Simulation summary

Within r2SCAN meta-GGA, the (11-20) surface of In2NP (P3m1) (3.9 Å film) is found to have a surface formation energy of 0.47 J m-2. a (1 0 0)-oriented rutile germanium oxide surface (P4_2/mnm) (film thickness 6.6 Å) was studied in GGA-PBE, where its ionisation energy equals 8.27 eV. The (0 1 0) surface plane of indium(I) iodide (InI) (Cmcm) (film thickness 18.7 Å) was studied in r²SCAN+rVV10+SOC, where its ionisation energy equals 4.65 eV. Within GGA-PBEsol, a neutral scandium vacancy (V_Sc) in Y2Sc2AlN5 (R-3m) (30-atom host supercell) is found to have a mean radial displacement of the defect's first coordination shell (positive outward) of 0.164 Å and a max. displacement of host atoms of 0.168 Å.